DFT-r2SCAN gives Ni2La4C5 in #25 an average Bader volume of La of 21.5 Å^3, an average Bader volume of Ni of 15.3 Å^3 and an average Bader volume of C of 14.0 Å^3.
r2SCAN+rVV10 gives Bi4In4Sr3 in #71 an average Bader volume of Sr of 22.5 Å^3, an average Bader volume of In of 29.9 Å^3 and an average Bader volume of Bi of 44.2 Å^3.
DFT-r2SCAN gives Ta2TiP in #63 an average Bader volume of Ti of 11.2 Å^3, an average Bader volume of Ta of 17.8 Å^3 and an average Bader volume of P of 18.0 Å^3.
r2SCAN+U predicts that MoNbMgO6 in #102 has an average Bader volume of Mg of 4.7 Å^3, an average Bader volume of Nb of 9.0 Å^3, an average Bader volume of Mo of 9.4 Å^3 and an average Bader volume of O of 13.0 Å^3.
DFT-r2SCAN predicts that Rb3BeH5 in I4/mcm has an average Bader volume of Rb of 28.5 Å^3, an average Bader volume of Be of 2.3 Å^3 and an average Bader volume of H of 15.5 Å^3.
DFT-r2SCAN gives Ni6Sc12Ge in #204 an average Bader volume of Sc of 13.9 Å^3, an average Bader volume of Ni of 24.1 Å^3 and an average Bader volume of Ge of 37.2 Å^3.
r2SCAN+rVV10 gives LaTe2S in #63 an average Bader volume of La of 21.5 Å^3, an average Bader volume of Te of 32.1 Å^3 and an average Bader volume of S of 29.0 Å^3.
r2SCAN+U+rVV10 predicts that VMnRbCl6 in #5 has an average Bader volume of Rb of 28.6 Å^3, an average Bader volume of Mn of 11.2 Å^3, an average Bader volume of V of 9.4 Å^3 and an average Bader volume of Cl of 31.2 Å^3.
DFT-r2SCAN predicts that Nd3Si2S8Br in #15 has an average Bader volume of Nd of 19.1 Å^3, an average Bader volume of Si of 5.2 Å^3, an average Bader volume of S of 27.9 Å^3 and an average Bader volume of Br of 37.5 Å^3.
DFT-r2SCAN gives Ag2P3O9 in #193 an average Bader volume of Ag of 17.5 Å^3, an average Bader volume of P of 3.0 Å^3 and an average Bader volume of O of 15.4 Å^3.
r2SCAN+rVV10 gives IrPd2Se6 in #12 an average Bader volume of Pd of 15.7 Å^3, an average Bader volume of Ir of 17.3 Å^3 and an average Bader volume of Se of 21.8 Å^3.
r2SCAN+rVV10 gives MgCaTe2 in #59 an average Bader volume of Ca of 14.4 Å^3, an average Bader volume of Mg of 7.0 Å^3 and an average Bader volume of Te of 47.3 Å^3.
DFT-r2SCAN predicts that ThO2 in Pnma has an average Bader volume of Th of 16.8 Å^3 and an average Bader volume of O of 12.2 Å^3.
r2SCAN+rVV10 predicts that PaMg2K3Se6 in #12 has an average Bader volume of K of 21.0 Å^3, an average Bader volume of Mg of 6.4 Å^3, an average Bader volume of Pa of 19.8 Å^3 and an average Bader volume of Se of 37.7 Å^3.
DFT-r2SCAN predicts that ordered Cr2Ga0.5Al0.5 in #65 has an average Bader volume of Cr of 13.2 Å^3, an average Bader volume of Ga of 15.9 Å^3 and an average Bader volume of Al of 11.7 Å^3.
r2SCAN+U predicts that NiCuCaF6 in #102 has an average Bader volume of Ca of 11.5 Å^3, an average Bader volume of Cu of 9.0 Å^3, an average Bader volume of Ni of 9.0 Å^3 and an average Bader volume of F of 13.9 Å^3.
DFT-r2SCAN predicts that Bi2PtHf6 in #189 has an average Bader volume of Hf of 18.1 Å^3, an average Bader volume of Pt of 27.1 Å^3 and an average Bader volume of Bi of 30.8 Å^3.
r2SCAN+rVV10 gives C24H20FeN10O2 in #2 an average Bader volume of Fe of 9.1 Å^3, an average Bader volume of C of 9.9 Å^3, an average Bader volume of O of 17.0 Å^3, an average Bader volume of N of 17.1 Å^3 and an average Bader volume of H of 5.4 Å^3.
r2SCAN+rVV10 predicts that MgH2F14As2 in #2 has an average Bader volume of Mg of 4.6 Å^3, an average Bader volume of As of 5.1 Å^3, an average Bader volume of H of 0.9 Å^3 and an average Bader volume of F of 14.4 Å^3.
r2SCAN+U gives α-Sr2CrO4 in I4/mmm an average Bader volume of Sr of 16.0 Å^3, an average Bader volume of Cr of 6.6 Å^3 and an average Bader volume of O of 13.2 Å^3.
DFT-r2SCAN gives V2Hf in #98 an average Bader volume of Hf of 16.9 Å^3 and an average Bader volume of V of 16.7 Å^3.
DFT-r2SCAN gives Zn2AgCa8 in #12 an average Bader volume of Ca of 20.3 Å^3, an average Bader volume of Ag of 66.8 Å^3 and an average Bader volume of Zn of 62.0 Å^3.
r2SCAN+U predicts that Ba3Ce2O6 in C2/m has an average Bader volume of Ba of 26.5 Å^3, an average Bader volume of Ce of 19.8 Å^3 and an average Bader volume of O of 17.4 Å^3.
DFT-r2SCAN predicts that cubic perovskite Rh3ScB has an average Bader volume of Sc of 10.2 Å^3, an average Bader volume of Rh of 17.4 Å^3 and an average Bader volume of B of 6.0 Å^3.
DFT-r2SCAN gives Ga3RhSc4 in #123 an average Bader volume of Sc of 11.6 Å^3, an average Bader volume of Rh of 24.7 Å^3 and an average Bader volume of Ga of 24.6 Å^3.
DFT-r2SCAN gives Cu3Ni in #65 an average Bader volume of Ni of 11.2 Å^3 and an average Bader volume of Cu of 11.2 Å^3.
DFT-r2SCAN predicts that Mg5Y6Sb in #65 has an average Bader volume of Y of 22.6 Å^3, an average Bader volume of Mg of 28.9 Å^3 and an average Bader volume of Sb of 44.5 Å^3.
DFT-r2SCAN predicts that Ag3Ca in #166 has an average Bader volume of Ca of 15.4 Å^3 and an average Bader volume of Ag of 23.2 Å^3.
DFT-r2SCAN gives TaCoAu in I4mm an average Bader volume of Ta of 13.4 Å^3, an average Bader volume of Co of 12.8 Å^3 and an average Bader volume of Au of 19.3 Å^3.
DFT-r2SCAN predicts that CeNaClF4 in #12 has an average Bader volume of Na of 9.1 Å^3, an average Bader volume of Ce of 15.4 Å^3, an average Bader volume of Cl of 31.6 Å^3 and an average Bader volume of F of 16.4 Å^3.
DFT-r2SCAN gives GaSc3O in #12 an average Bader volume of Sc of 14.0 Å^3, an average Bader volume of Ga of 33.2 Å^3 and an average Bader volume of O of 12.7 Å^3.
DFT-r2SCAN predicts that Au2Pd5Mn in #55 has an average Bader volume of Mn of 10.8 Å^3, an average Bader volume of Pd of 15.6 Å^3 and an average Bader volume of Au of 17.8 Å^3.